aqueous cleavage of the Si-O bond of SiF-O at a corner of the cube Si8O12, whose other corners bear H (a cluster model of SiO2) by HF, plus 3 explicit H2O, etchant conc. 1 M, proceeding associatively by ωB97M-V/SMD//B3LYP-D4 (remark: this method missed its lab check) → electronic energy of the entrance-channel complex relative to the separated-reactant asymptote -23.3 kJ mol⁻¹, Eel(TS1) − Eel(separated reactants) for Si–F bond formation with 2 H transfers 2.1 kJ mol⁻¹, electronic energy of the first intermediate (adduct) relative to the separated reactants -21.5 kJ mol⁻¹, electronic energy of TS2 (H transfer) relative to the separated reactants -0.5 kJ mol⁻¹, electronic energy of the adduct intermediate IM2 with respect to the separated reactants -3.0 kJ mol⁻¹, relative electronic energy of TS3 (Si-O scission, separated reactants set to zero) -3.4 kJ mol⁻¹
aqueous-phase reaction of H3PO4, aided by H3O⁺, with the silicon nitride model compound Si(OH)3-NHSi(OH)3 to break the Si–N bond, with 3 extra water molecules treated explicitly, 1 mol L⁻¹ preassembled etchant, via an associative pathway by ωB97M-V/SMD//B3LYP-D4 (remark: this method missed its lab check) → electronic energy of the entrance-channel complex relative to the separated-reactant asymptote -71.6 kJ mol⁻¹, electronic energy of the first transition state (Si-O bond formation) relative to the separated reactants -41.6 kJ mol⁻¹, ΔEel(separated reactants → intermediate adduct) -90.4 kJ mol⁻¹, electronic energy change from the isolated reactants to transition state 2 (Si-N bond dissociation) -77.0 kJ mol⁻¹, electronic energy of the product complex relative to the isolated reactants -135.2 kJ mol⁻¹
HF2⁻-mediated cleavage of the Si(CH3)2-O Si-O bond in ring Si(CH3)2O(SiH2O)3 (low-k organosilicate cluster model), in water, plus 3 explicit H2O, etchant conc. 1 M, proceeding associatively by ωB97M-V/SMD//B3LYP-D4 (remark: this method missed its lab check) → electronic energy of the entrance-channel complex relative to the separated-reactant asymptote -31.3 kJ mol⁻¹, electronic energy of the first transition state (Si-F bond formation) relative to the separated reactants 4.2 kJ mol⁻¹, ΔEel(separated reactants → intermediate adduct) -0.5 kJ mol⁻¹, electronic energy of TS2 (Si-O bond cleavage and H transfer) relative to the separated reactants -0.5 kJ mol⁻¹, electronic energy of the product complex relative to the isolated reactants -38.2 kJ mol⁻¹
cleavage of the Ge–Si bond by HF in water for the GeH2(SiH3)-SiH3 cluster model of SiGe, 1 M etchant, +4 explicit H2O, direct reaction, no adduct formed by ωB97M-V/SMD//B3LYP-D4 (remark: this method missed its lab check) → electronic energy of the entrance-channel complex relative to the separated-reactant asymptote -21.7 kJ mol⁻¹, ΔE(TS) from separated reactants, Ge–F formation, Ge–Si cleavage, 4 H transfers 130.8 kJ mol⁻¹, electronic energy of the product complex relative to the isolated reactants -29.3 kJ mol⁻¹
aqueous ClO⁻ oxidation of the corner SiF-Si bond on an H-terminated Si10 cage representing Si(111), 3 more waters included explicitly, 1 mol dm⁻³ etchant, oxidation proceeds stepwise by ωB97M-V/SMD//B3LYP-D4 (remark: this method missed its lab check) → electronic energy of the entrance-channel complex relative to the separated-reactant asymptote -40.3 kJ mol⁻¹, ΔEel(separated reactants → intermediate adduct) -48.9 kJ mol⁻¹, electronic energy of the second transition state relative to the separated reactants (Si-O forms, Si-Si breaks and O-Cl breaks) -40.4 kJ/mol, electronic energy of the product complex relative to the isolated reactants -521.0 kJ mol⁻¹
rupture of the Si–O linkage of Si(OSiH3)(OH)F-OSiH3 (a molecular model of SiO2) on attack by HF together with H3PO4 in water, with 3 extra water molecules treated explicitly, 1 mol L⁻¹ preassembled etchant, via an associative pathway by ωB97M-V/SMD//B3LYP-D4 (remark: this method missed its lab check) → electronic energy of the entrance-channel complex relative to the separated-reactant asymptote -39.9 kJ mol⁻¹, TS1 electronic energy relative to infinitely separated reactants (Si-F bond forming, H transferring) -19.5 kJ mol⁻¹, electronic energy of TS2 (H transfer) relative to the separated reactants -27.2 kJ mol⁻¹, electronic energy of the adduct intermediate IM2 with respect to the separated reactants -38.2 kJ mol⁻¹, relative electronic energy of TS3 (Si-O scission, separated reactants set to zero) -33.2 kJ mol⁻¹, electronic energy of the product complex relative to the isolated reactants -48.4 kJ mol⁻¹
aqueous H2O2 with HF oxidizing the Ge-Ge bond of the germanium model cluster Ge(GeH3)3-GeH3, extra explicit H2O: 3, etchant: 1 M and preassociated, oxidation: single-step by ωB97M-V/SMD//B3LYP-D4 (remark: this method missed its lab check) → electronic energy of the entrance-channel complex relative to the separated-reactant asymptote -26.2 kJ mol⁻¹, electronic energy of the product complex relative to the isolated reactants -378.4 kJ mol⁻¹
cleavage of the W–O bond by HCl in water for the WO2(OH)-OWO2OH cluster model of WO3, 3 more waters included explicitly, 1 mol dm⁻³ etchant with its components already associated, metal first takes up the new ligand by ωB97M-V/SMD//B3LYP-D4 (remark: this method missed its lab check; includes the metal's uptake of water; the metal may hold too few waters; forms with a further bridge, which can be much lower, were left out) → electronic energy of the entrance-channel complex relative to the separated-reactant asymptote -107.2 kJ mol⁻¹, electronic energy of the intermediate (bond intact, new non-water ligand on the metal) relative to separated reactants -127.3 kJ mol⁻¹, electronic energy change from the isolated reactants to transition state 2 (W-O bond dissociation) -76.6 kJ mol⁻¹, electronic energy of the product complex relative to the isolated reactants -90.9 kJ mol⁻¹